First-principles data

[SCAN] bcc Cr, Mo(Cr) defect, site fraction 1/32 (remark: doubtful: it includes the strain energy of another functional's geometry): substitution energy E_sub = 0.51 eV